First-principles data

| formula | space group | case | functional | remark | result |
|---|---|---|---|---|---|
| NiAl | Pm-3m | antisite disorder, long-range order parameter 0.00, where 1 is ordered and 0 random | r2SCAN on PBEsol geometries | the lattice partly rebuilt itself on relaxing; a cell changed shape, which a film might not allow | approximate Ni share of the projected DOS at the Fermi level 92 %; approximate Al share of the projected DOS at the Fermi level 8 % |
| tetragonal tungsten nitride W2N | I41/amd, no. 141 | randomly distributed W vacancies, 5% of W sites, equivalent to 3.1 per 100 total lattice sites | r2SCAN on PBEsol geometries | - | approximate W share of the projected DOS at the Fermi level 93 %; approximate N share of the projected DOS at the Fermi level 7 % |
| cubic Mo3Al intermetallic | Pm-3n, no. 223 | O atoms randomly occupying interstitial sites, 6.2 defects per 100 lattice sites | r2SCAN on PBEsol geometries | - | approximate Al share of the projected DOS at the Fermi level 1 %; approximate Mo share of the projected DOS at the Fermi level 97 %; approximate O share of the projected DOS at the Fermi level 2 % |
| cubic cobalt silicide CoSi2 | Fm-3m, no. 225 | randomly distributed substitutional P on Si sites, 18% of Si sites, equivalent to 12.1 per 100 total lattice sites | r2SCAN on PBEsol geometries | - | approximate Co share of the projected DOS at the Fermi level 74 %; approximate Si share of the projected DOS at the Fermi level 20 %; approximate P share of the projected DOS at the Fermi level 6 % |